surface-bound CH2CHCHCH2 on the (0001) facet of ruthenium, 1.02 nm² surface supercell | optB88-vdW//rev-vdW-DF2 (remark: a forced packing, past saturation) | mean energy of adsorption per adsorbed species at 4.9 nm⁻² (more negative = stronger binding, zero = unbound) -1.03 eV
gas-phase dissociation AlH(vinyl) → AlH + C2H3 | PBE0-D3(BJ)//ωB97X-D3(BJ) (remark: not checked against measurements) | bond dissociation energy D_0 2.41 eV
CHCHC(a) → CHC(a) + CH(a) on the nickel (111) surface | rev-vdW-DF2 (remark: not checked against measurements) | ΔrE for separately adsorbed species -0.06 eV
the gas-phase dissociative ionization e⁻ + TiCp2Me2 → TiCpMe2 + Cp⁺ + 2 e⁻ | PBE0-D3(BJ)//ωB97X-D3(BJ) (remark: not checked against measurements) | thermochemical reaction threshold ΔE(0 K) 11.33 eV
H/Si(111) at a coverage of one H on every top-layer Si atom, etch step (*Si)3Si(OH) + HF(g) → (*Si)2SiF(OH) + *SiH (HF breaking the Si-Si back bond), 1.15 nm² supercell | transition-state theory on rev-vdW-DF2//r²SCAN+rVV10 (remark: r2SCAN+rVV10 missed its lab check on barriers) | log base 10 of the number of barrier crossings per second per open site from the gas at 25 °C and 1 Torr -18.8 | log base 10 of the number of barrier crossings per second per open site from the gas at 250 °C and 1 Torr -9.6 | log base 10 of the number of barrier crossings per second per open site from the gas at 600 °C and 1 Torr -4.6 | common logarithm of the rate coefficient in s⁻¹ for crossing the barrier from the adsorbed state at 25 °C -16.2 | common logarithm of the rate coefficient in s⁻¹ for crossing the barrier from the adsorbed state at 250 °C -4.3 | common logarithm of the rate coefficient in s⁻¹ for crossing the barrier from the adsorbed state at 600 °C 2.1
ring fragment cyclo[CH2CH2CH2CHCH] adsorbed on the Si-terminated NiSi2(111) facet | RPBE//rev-vdW-DF2 (remark: the same calculation in rev-vdW-DF2 missed its lab check) | binding energy to the surface (negative if bound) -0.28 eV | E_f (vs. CH4(g), H2(g)) 5.09 eV
non-polar orthorhombic (Pbcn) HfO2 with Zr on 75% of the cation sites, with the dopants filling adjacent cation planes in turn, normal to the polar phase's b axis, Zr24Hf8O64 supercell, zero stress | r²SCAN+rVV10 | Q_Bader(Zr), mean 2.70 e | Q_Bader(Hf), mean 2.73 e | Q_Bader(O), mean -1.36 e
amorphous indium gallium zinc oxide with an atomic ratio of In:Ga:Zn = 4:2:3, Zn atom (bonded to 3 O; 3.77 Å from the defect) at interstitial H (charge -1; as H on metal; nearest metals Zn at 1.6 Å, Zn at 2.0 Å, Ga at 2.5 Å, In at 3.2 Å and In at 3.2 Å) | DFT-r2SCAN (remark: not checked against measurements; a learned potential made the glass; usually not the lowest form at this charge; without the cell's charged background, about 0.2 eV higher per unit of positive charge; with the core hole its sign may differ) | initial-state Zn 1s core-level shift (CLS) from the mean Zn binding energy in the defect-free film 0.84 eV | initial-state chemical shift of the Zn 1s XPS binding energy from the same atom's defect-free value -0.01 eV
(Mg, Si)-codoped w-AlN with Mg on 4.17% and Si on 4.17% of cation sites, zero pressure, one Al44Mg2Si2N48 SQS, single-domain state | DFT-r2SCAN (remark: the same calculation in r2SCAN+rVV10 missed its lab check) | d33 5.0 pm/V | d31 -2.0 pm/V | d15 -2.5 pm/V | effective piezoelectric coefficient d33,f of a clamped film along c 3.85 pm/V
gas-phase dissociative ionization e⁻ + Ru(C2Me2)(CO)4 → Ru(CO)4⁺ + MeC≡CMe + 2 e⁻, C2Me2: 2-butyne | B2GP-PLYP-D3(BJ)//ωB97X-D3(BJ) (remark: not checked against measurements) | thermochemical reaction threshold ΔE(0 K) 8.91 eV
gas-phase dissociative ionization e⁻ + (SiMe2OMe)2O → CH3OSi(CH3)OSi(CH3)2OCH3 + CH3⁺ + 2 e⁻, parent molecule: 1,3-dimethoxytetramethyldisiloxane | PBE0-D3(BJ)//ωB97X-D3(BJ) (remark: not checked against measurements) | thermochemical reaction threshold ΔE(0 K) 13.90 eV
reaction Cu(hfac)(vtms)* → Cu(vtms)* + hfac* on Al-terminated θ-CuAl2(001), hfac: hexafluoroacetylacetonate, vtms: vinyltrimethylsilane, SiC5H12 | rev-vdW-DF2 (remark: this method puts whole depositions too far uphill; the surface itself rearranges) | ΔrE for separately adsorbed species -1.07 eV
SiOCH model surface of methylated a-SiO2 (2.8 Si-CH3/nm², 1.4 OH/nm²), reaction O-H* + CoCp2 → O-Co(C5H5)* + CpH (CoCp2 = bis(cyclopentadienyl)cobalt), in-plane cell area 1.45 nm², pressure of the gas 10 Pa | transition-state theory on r²SCAN+rVV10 (remark: not checked against measurements; its electronic state is in doubt; one patch of a glass that a learned potential made; the slab may have a lower form) | Arrhenius-form activation energy for release of the gaseous product from the surface at 250 °C 1.11 eV | log10 of the prefactor of desorption of the gaseous product in s⁻¹ at 250 °C 19.2 | common logarithm of k_des in s⁻¹ for the volatile product at 250 °C 8.4
bare monoclinic-phase HfO2 (-111) substrate, surface O atom (bonded to 3 Hf, and to Hf of the adsorbate; 0.4 Å below the adsorbate-free surface's top heavy atom; one of 2 alike) beside the adsorbed product of the step HfCp(NMe2)3 → Hf(C5H5)(NMe2)2* + NMe2*, coverage = 0.76/nm2 | PBEsol ΔSCF on r²SCAN+rVV10 geometries (remark: its lab check passed, but had no case like this; the product may have lower forms) | O 1s core-electron binding energy (CEBE) from the adsorbate-free substrate's vacuum level on a scale anchored to one measured line 535.65 eV | EB(O 1s) − EB(substrate O 1s) 0.00 eV
the aqueous cleavage of the Sb-O bond of Sb(OH)2-OSb(OH)2 (a cluster model of the native oxide of a III-V compound of Sb) by acid hydrolysis with H3O⁺, 3 further explicit waters, etchant at 1 mol/L, associative path | r²SCAN-D4/SMD//B3LYP-D4 (remark: this method missed its lab check; probably too high, as the hydronium must stay beside the bond) | complexation free energy at 25 °C (reactant complex minus separated reactants) 8.9 kJ mol⁻¹ | Gibbs free energy at 25 °C of adduct intermediate Int1 referenced to the infinitely separated reactants 4.0 kJ mol⁻¹ | free energy of the hydrogen-transfer transition state TS2 with respect to the isolated reactants at 25 °C 13.6 kJ mol⁻¹ | free energy of intermediate 2 (an adduct) with respect to the isolated reactants at 25 °C 14.0 kJ mol⁻¹ | Gibbs free energy change at 25 °C from the isolated reactants to the third transition state (transfer of hydrogen) 5.1 kJ mol⁻¹ | free energy of adduct intermediate IM3 with respect to the isolated reactants at 25 °C 3.9 kJ mol⁻¹
4H-SiC in P63mc, B on Si's site next to C on Si's site, 4H polytype, charge +1, C1 symmetry, local vibrational mode: the highest of 5 found about its light atoms, mainly a stretch of C-C | DFT-r2SCAN (remark: the structure may be metastable in r2SCAN; the structure changed as it relaxed; further local modes may be missing) | fraction of the mode's kinetic energy localized on the defect's C atom 0.52 | fraction of the mode's kinetic energy on one C atom 1.50 Å from the defect C atom 0.40 | fraction of the mode's kinetic energy on one C atom 1.64 Å from the defect C atom 0.02 | inclination to the c axis of the motion of the carbon atom in the defect 62 °
the aqueous equilibrium [Zn(C2H3N3)(H2O)5]²⁺ ⇌ [Zn(C2H2N3)(H2O)5]⁺ + H⁺, ligand, in any protonation state: 1,2,4-triazole | PBE0-D3(BJ)/SMD//B3LYP-D4 with 12 explicit outer waters (remark: the same calculation in ωB97M-V/SMD missed its lab check; the method's mean absolute error on like measurements is 2.2 log units) | pK_a at 25 °C 6.5
isolated Sr⁰–Mo⁰ atom pair, zero of energy at infinitely separated atoms, lowest electronic state obtained | scalar-relativistic MP2 (remark: not checked against measurements) | interatomic potential at 1.5 Å 21.97 eV | interatomic potential at 1.6 Å 13.81 eV | interatomic potential at 1.8 Å 5.645 eV | interatomic potential at 2.6 Å 0.522 eV | interatomic potential at 2.8 Å 0.016 eV | interatomic potential at 3 Å -0.258 eV
low-density a-InGaZnO4 (ρ = 5.24 g/cm³), Ga atom (with a share of the trapped electrons; neighbours O at 1.86, 1.89 and 1.91 Å; nearest metal Ga at 2.57 Å; 1.57 Å from the defect) at an O vacancy (charge 0; the missing O was bonded to 2 Ga and 1 Zn; nearest metals Ga at 1.4 Å, Ga at 1.6 Å, Zn at 2.2 Å, Ga at 3.3 Å and In at 3.3 Å) | r²SCAN ΔSCF (remark: not checked against measurements; a learned potential made the glass) | Ga 2p binding energy relative to the average for gallium in the defect-free film -0.43 eV
monoclinic Ga2O3, Ga-site Sn complexed with interstitial H, charge 0, at a 6-fold site of Ga, Cs symmetry, local vibrational mode: the 3rd highest of 3, a bend or wag of H across its bonds to Ga and Ga | DFT-r2SCAN | harmonic wavenumber 1062 cm^-1
ZnMe2 adsorbed on fluorinated bixbyite In2O3(111), with 10.1 F per nm², coverage 0.56 per nm², reacted: split into ZnCH3 (on F) and CH3 (on O), 1 Zn-C bond opened | rev-vdW-DF2//r²SCAN+rVV10 (remark: not checked against measurements; electrons probably enter the slab's conduction band, so it's sensitive to the cell and method; one of several forms of this termination; other products may be lower) | reactive chemisorption energy, gas-phase reference (negative = exothermic) -2.19 eV
diamond (C), interstitial Co, net charge -1 e | DFT-r2SCAN | Co–C distance to the 3 nearest C neighbors 1.74 Å | spring constant along the Co–C axis for each of the 3 nearest C atoms 25.2 eV/Å² | interatomic distance r between Co and its 4th–6th closest C atoms 1.79 Å | radial spring constant between cobalt and the 4th to 6th closest carbon atoms 20.2 eV/Å² | d(Co–C) for the 7th nearest C atom 1.99 Å | k_stretch(Co–C) for the 7th nearest C 11.2 eV/Å²
non-crystalline Ga-Zn oxide of metal composition Ga:Zn = 1:5, H atom (neighbours Zn at 1.60 Å (which has 3 O), Zn at 1.86 Å (4 O); nearest O at 2.54 and 2.59 Å) at an O vacancy holding one H (charge 0; as H on metal; the missing O was bonded to 4 Zn; nearest metals Zn at 1.9 Å, Zn at 1.9 Å, Zn at 1.9 Å, Zn at 2.7 Å and Zn at 2.9 Å) | LAK on r²SCAN geometries (remark: not checked against measurements; a learned potential made the glass; it may ionize in a larger cell; this form is never the stable one in HSE06) | A_iso(¹H) 84.9 MHz | ¹H A-tensor principal value (smallest by absolute value) 80.2 MHz | principal ¹H hyperfine coupling constant of intermediate magnitude 80.9 MHz | ¹H HFCC (largest-magnitude principal component) 93.4 MHz
gas-phase reaction [CH3][N]1[SiH]2[N]([CH3])[C]12[CH3] → [CH3][N]1[Si]2[N]([CH3])[C]12[CH3] + H | a collision-limit estimate on ωB97M(2)//PBE0-D3(BJ) with Lindemann falloff (remark: not checked against measurements) | log10(k_max / s⁻¹) at 300 °C in 100 Pa N2, with k_max an upper bound on the rate constant -11.4
Si0.5Ge0.5(100)-(2×1), with one H on each dimer atom, etch step (*Ge)SiH3 → *GeH + SiH2(g) (SiH2 leaving; once the site has reacted with 2 H2), at the Si that starts bonded to H at 1.48, H at 1.48, H at 1.49 and Ge at 2.39 Å, whose 1.48 Å bond breaks, whose 2.39 Å bond breaks, 1.22 nm² cell | rev-vdW-DF2//r²SCAN+rVV10 (remark: r2SCAN+rVV10 missed its lab check on desorption; may include the relief of strain in an etched pit; one random arrangement of the alloy) | reaction energy ΔE with the products at infinite separation 2.77 eV
SiO2/Si(001) interface (model 3), Si dangling bond (backed by three Si, a centre of the Pb family) with added H near the interface, in the silicon, 0.9 Å away from interface 1 | DFT-r2SCAN (remark: one site in one model; a lower structure may be missing; the same calculation in HSE06 missed its lab check) | H binding energy at fixed charge state q = 0 (free-atom reference, positive = bound) 3.44 eV | energy required to remove H as a free atom with EF at the top of the Si valence band 3.44 eV | binding energy relative to an isolated H atom with the Fermi level at Si midgap (positive = bound) 3.44 eV | E_bind (isolated H atom reference, EF = E_CBM(Si), > 0 if bound) 3.28 eV
clean (10-10) surface of AlN, O atom (bonded to H and C; donating an H bond to N) of intact adsorbed HCOOH, coverage = 1.08/nm2 | r²SCAN ΔSCF on r²SCAN+rVV10 geometries (remark: not checked against measurements; at best metastable, as a reacted form is lower) | O 1s core-level shift with respect to the O atom bound to H and C in gaseous HCOOH -3.98 eV | initial-state part of the O 1s shift (relative to O bonded to H and C in gaseous HCOOH) -1.99 eV | final-state (screening) part of the O 1s shift (relative to O bonded to H and C in gaseous HCOOH) -1.99 eV
the gas-phase dissociative electron attachment e⁻ + TiCl4(NH3) → TiCl3(NH3) + Cl⁻ | PBE0-D3(BJ)//ωB97X-D3(BJ) (remark: not checked against measurements) | thermochemical reaction threshold ΔE(0 K) -0.33 eV
orthorhombic Pca21 ZrO2 in which Y takes 12.5% of the metal sites by filling one adjacent metal plane after another normal to the a axis and 3.12% of the O atoms are removed to balance the charge, Zr28Y4O62 cell relaxed to zero stress, P reversal in 32 f.u., lowest-energy path obtained with no constraints imposed | HSE06 on r²SCAN+rVV10 geometries (remark: the polar phase is strongly distorted) | calculated band gap Eg (at the transition state) 5.4 eV
gaseous SiHFI, name: fluoroiodosilyl radical | CCSD(T)//ωB97X-D3(BJ) | adiabatic ionization energy (AIE) 7.69 eV
initially clean Pt(111) after adsorption of 3.7 I atoms per nm², removal of one surface atom as Pt(g), surface unit cell of 0.80 nm² | RPBE//r²SCAN+rVV10 (remark: not checked against measurements; an upper bound) | energy cost of removal at the easiest site found, with any ligands abstracted from the surface 5.29 eV
amorphous indium gallium zinc oxide with an atomic ratio of In:Ga:Zn = 5:1:3, In atom (bonded to 6 O; to 5 O without the defect; 2.60 Å from the defect) at an O vacancy (charge +2; the missing O was bonded to 3 In and 1 Ga; nearest metals In at 2.3 Å, In at 2.3 Å, Ga at 2.5 Å, In at 2.6 Å and In at 3.4 Å) | DFT-r2SCAN (remark: not checked against measurements; a learned potential made the glass; without the cell's charged background, about 0.2 eV higher per unit of positive charge; with the core hole its sign may differ) | initial-state In 1s core-level shift (CLS) from the mean In binding energy in the defect-free film 0.29 eV | initial-state chemical shift of the In 1s XPS binding energy from the same atom's defect-free value 0.14 eV